We ran rev-vdW-DF2 on the sublimation 1/2 Yb2(dme)2(C3HF6O)6(s) → YbC13F18H13O5(g) (C3HF6O has SMILES [O-]C(C(F)(F)F)C(F)(F)F) (molecular crystal, P21/c, Z = 2 (primitive cell), ordered model of the disordered structure) (remark: this method missed its lab check on differences between like compounds; this functional's sublimation energies depend on the pseudopotentials) and found that its ΔE$_{sub}$ (static, no vibrations) is 184.2 kJ/mol and its ΔH$_{sub}$(298 K) estimated as ΔE$_{static}$ − 2RT is 179.2 kJ/mol.

When solid Ga(C13H25N2)(C4H9)2 (C13H25N2 has SMILES CC(=CC(C)=NC(C)(C)C)[N-]C(C)(C)C, C4H9 has SMILES [CH2-]C(C)C) (hypothetical molecular crystal, P21/c, primitive cell containing 4 f.u., structure prototype: the Al analog) is calculated with PBE0-D4//rev-vdW-DF2 (remark: the same calculation in rev-vdW-DF2 missed its lab check on differences between like compounds), the ΔE$_{sub}$ (static, no vibrations) is 111.0 kJ/mol, the ΔH$_{sub}$(298 K) estimated as ΔE$_{static}$ − 2RT is 106.0 kJ/mol and the D4 dispersion contribution to the static sublimation energy is 131.7 kJ/mol.

When solid Ti(C6H6NO)2(OtBu)2 (C6H6NO has SMILES [O-]Cc1ccccn1) (crystal of discrete molecules packed in P21/c, 8 f.u. in the primitive cell) is calculated with PBE0-D4//rev-vdW-DF2 (remark: the same calculation in rev-vdW-DF2 missed its lab check on differences between like compounds), the ΔE$_{sub}$ (static, no vibrations) is 135.4 kJ/mol, the ΔH$_{sub}$(298 K) estimated as ΔE$_{static}$ − 2RT is 130.4 kJ/mol and the D4 dispersion contribution to the static sublimation energy is 138.3 kJ/mol.

We ran rev-vdW-DF2 on solid C24H43O5Sb (SMILES CC[O][Sb]12([O]C(C(C)(C)C)=CC(C(C)(C)C)=[O+]1)[O]C(C(C)(C)C)=C[C-](C(C)(C)C)[O]2) (molecular crystal, C2/c, Z = 4 (primitive cell), ordered model of the disordered structure) (remark: this method missed its lab check on differences between like compounds; this functional's sublimation energies depend on the pseudopotentials) and found that its ΔE$_{sub}$ (static, no vibrations) is 147.2 kJ/mol, its ΔH$_{sub}$(298 K) estimated as ΔE$_{static}$ − 2RT is 142.2 kJ/mol, its rigid-molecule static sublimation energy (in-crystal molecular geometry) is 153.4 kJ/mol and its monomer relaxation energy E(optimized) − E(crystal geometry) is -6.2 kJ/mol.

When solid Fe(C7H7O2)(C5H5) (C7H7O2 has SMILES COC([O-])=C1C=CC=C1) (crystal of discrete molecules packed in P21/c, 8 f.u. in the primitive cell) is calculated with PBE0-D4//rev-vdW-DF2 (remark: the same calculation in rev-vdW-DF2 missed its lab check on differences between like compounds), the ΔE$_{sub}$ (static, no vibrations) is 94.1 kJ/mol, the ΔH$_{sub}$(298 K) estimated as ΔE$_{static}$ − 2RT is 89.2 kJ/mol and the D4 dispersion contribution to the static sublimation energy is 90.5 kJ/mol.

We ran r²SCAN-D4//rev-vdW-DF2 on solid W(C10H18F4P2)(CO)5 (C10H18F4P2 has SMILES CC(C)(C)P1C(F)(F)P(C(C)(C)C)C1(F)F) (crystal of discrete molecules packed in P21/c, 8 f.u. in the primitive cell) (remark: the same calculation in rev-vdW-DF2 missed its lab check on differences between like compounds) and found that its ΔE$_{sub}$ (static, no vibrations) is 109.5 kJ/mol, its ΔH$_{sub}$(298 K) estimated as ΔE$_{static}$ − 2RT is 104.6 kJ/mol and its D4 dispersion contribution to the static sublimation energy is 73.8 kJ/mol.

We ran rev-vdW-DF2 on solid Cr(C11H10)(CO)3 (C11H10 has SMILES C1=CC2CC1c1ccccc12) (molecular crystal, space group Pna21, 4 formula units per primitive cell) (remark: this method missed its lab check on differences between like compounds; this functional's sublimation energies depend on the pseudopotentials) and found that its ΔE$_{sub}$ (static, no vibrations) is 116.0 kJ/mol, its ΔH$_{subl}$ at T = 298 K is 110.0 kJ/mol, its rigid-molecule static sublimation energy (in-crystal molecular geometry) is 119.0 kJ/mol and its monomer relaxation energy E(optimized) − E(crystal geometry) is -3.0 kJ/mol.

We ran rev-vdW-DF2 on the sublimation Fe2(hmds)2(NHtBu)2(s) → Fe2(hmds)2(NHtBu)2(g) (molecular crystal, P21/c, Z = 2 (primitive cell), ordered model of the disordered structure) (remark: this method missed its lab check on differences between like compounds; the crystal's bond lengths may be wrong, to judge by measurements; this functional's sublimation energies depend on the pseudopotentials) and found that its ΔE$_{sub}$ (static, no vibrations) is 144.4 kJ/mol, its ΔH$_{sub}$(298 K) estimated as ΔE$_{static}$ − 2RT is 139.5 kJ/mol, its rigid-molecule static sublimation energy (in-crystal molecular geometry) is 149.3 kJ/mol and its monomer relaxation energy E(optimized) − E(crystal geometry) is -4.9 kJ/mol.

We ran PBE0-D4//rev-vdW-DF2 on solid Yb(C2H12B2N)2(thf)2 (C2H12B2N has SMILES [BH3-][N+]([BH3-])(C)C) (molecular crystal, space group P21/c, 4 formula units per primitive cell) (remark: the same calculation in rev-vdW-DF2 missed its lab check on differences between like compounds; the crystal's bond lengths may be wrong, to judge by measurements) and found that its ΔE$_{sub}$ (static, no vibrations) is 127.6 kJ/mol, its ΔH$_{sub}$(298 K) estimated as ΔE$_{static}$ − 2RT is 122.7 kJ/mol and its D4 dispersion contribution to the static sublimation energy is 123.3 kJ/mol.

We ran r²SCAN+rVV10//rev-vdW-DF2 on solid Ru(C17H29)(C13H19) (C17H29 has SMILES CC(C)(C)c1cc(C(C)(C)C)[c-](C(C)(C)C)c1, C13H19 has SMILES C=C(C)[CH-]C1=CCC2CC1C2(C)C) (molecular crystal, P212121, Z = 4 (primitive cell), model packing from the Fe analogue, not an observed structure) (remark: the same calculation in rev-vdW-DF2 missed its lab check on differences between like compounds) and found that its ΔE$_{sub}$ (static, no vibrations) is 144.8 kJ/mol and its ΔH$_{sub}$(298 K) estimated as ΔE$_{static}$ − 2RT is 139.8 kJ/mol.

We ran r²SCAN-D4//rev-vdW-DF2 on solid Sn(C8H16NS2)2(C6H5)2 (C8H16NS2 has SMILES CCCCCCN(C)C(=S)[S-], C6H5 has SMILES [c-]1ccccc1) (crystal of discrete molecules packed in C2/c, 6 f.u. in the primitive cell) (remark: the same calculation in rev-vdW-DF2 missed its lab check on differences between like compounds) and found that its ΔE$_{sub}$ (static, no vibrations) is 206.5 kJ/mol, its ΔH$_{sub}$(298 K) estimated as ΔE$_{static}$ − 2RT is 201.5 kJ/mol and its D4 dispersion contribution to the static sublimation energy is 131.8 kJ/mol.

We ran rev-vdW-DF2 on solid Na(C10H20O5)(hfac) (C10H20O5 has SMILES C1COCCOCCOCCOCCO1) (molecular crystal, P$\bar{1}$, Z = 2 (primitive cell), ordered model of the disordered structure) (remark: this method missed its lab check on differences between like compounds; this functional's sublimation energies depend on the pseudopotentials) and found that its ΔE$_{sub}$ (static, no vibrations) is 151.4 kJ/mol, its ΔH$_{subl}$ at T = 298 K is 144.9 kJ/mol, its rigid-molecule static sublimation energy (in-crystal molecular geometry) is 162.7 kJ/mol and its monomer relaxation energy E(optimized) − E(crystal geometry) is -11.3 kJ/mol.